First-principles data

InAsP (81.25% P)/In0.375Al0.625As0.6875Sb0.3125 interface on InP(001) by HSE06 + spin-orbit coupling → conduction-band edge of In0.375Al0.625As0.6875Sb0.3125 above that of InAs0.1875P0.8125 0.593 eV, valence-band edge of InAs0.1875P0.8125 above that of In0.375Al0.625As0.6875Sb0.3125 -0.429 eV, computed E_g(InAs0.1875P0.8125) 1.17 eV, computed E_g(In0.375Al0.625As0.6875Sb0.3125) 1.33 eV